{"formula": "Bi2Cs2K2Zn", "sg": "No. 166", "xc": "PET-OMat-S (machine-learned potential)", "volume per atom [Å³/atom]": 51.4}